DFT results

Within PBE+D3(BJ), a 2D sheet of monoclinic Bi2SbAsSeTe5 in Pm (1 monolayer) is found to have an ionization potential of 5.00 eV.